At the r2SCAN+rVV10 level, tetragonal ordered Cd0.5Zn0.5Te (space group I-42d, no. 122) shows a binding energy of a hydrogen-like donor of 12.9 meV, an orbital radius of a hydrogen-like donor of 53.1 Å and a static permittivity that screens a point charge of 10.5.

According to r2SCAN, hexagonal Pt5Y(11-21) surface (space group P6/mmm, no. 191) has a work function of 4.90 eV.

According to r2SCAN+rVV10, AgCuInGaTe4 (space group I-4) has a calculated band gap of 0.58 eV.

According to r2SCAN, orthorhombic SnPtMg2 (space group Pbca, no. 61) (ISPIN = 1) has a volume of 19.5 Å³ per atom.

At the r2SCAN level, monoclinic ZnLiNaO2 (space group C2/m, no. 12) shows a volume of 11.0 Å³ per atom.

According to r2SCAN, cubic WV4Ti (space group F-43m, no. 216) has a shear modulus of 34 GPa and a Young's modulus of 97 GPa.

According to r2SCAN+rVV10, Hf2AlSi2 (space group P4/mbm) has a net moment of 0.00 μB per atom.

At the r2SCAN+rVV10 level, cubic Cd3CaS4 (space group P-43m, no. 215) shows a density of 3.98 g/cm³, an energy above competing phases of 110 meV/atom and a cohesive energy of 3.41 eV/atom.

According to r2SCAN, monoclinic Ga3ZnCa2 (space group Cm, no. 8) has a mean energy of a set of vacancies of 1.28 eV.

According to r2SCAN+rVV10, monoclinic ordered CdSiSb0.5As1.5(0 0 1) surface (space group C2, no. 5) (remark: may be polar) has a surface energy of 0.87 J/m².

According to r2SCAN, CoSn-type TlPt (ISPIN = 1) has an energy of formation of -0.16 eV per atom.

At the r2SCAN level, hexagonal Ru2FeBa3O9 (space group P63/mmc, no. 194) shows an energy of formation of -2.16 eV per atom.

At the r2SCAN level, rhombohedral CdSiF6 (space group R-3, no. 148) shows an energy of formation of -3.09 eV per atom.

According to r2SCAN, orthorhombic Zn2Ru2B (space group Cmcm, no. 63) has a density of 9.25 g/cm³, an energy above competing phases of 65 meV/atom, a cohesive energy of 4.52 eV/atom and a states at Fermi level of 0.63 per eV per atom.

At the r2SCAN level, IrO2 (space group Pa-3) shows a shear modulus of 159 GPa and a Young's modulus of 410 GPa.

At the r2SCAN+rVV10 level, tetragonal ordered HgGe0.5Si0.5P2 (space group I-4, no. 82) shows a bulk modulus of 83 GPa.